Simulation summary

1. VWTa2Ge2Si6 in I4mm, No. 107: revTPSS (remark: doubtful: it includes the strain energy of another functional's geometry) mixing energy relative to WTaGeSi3 and VTaGeSi3 in the P4mm structure -6.311 meV atom⁻¹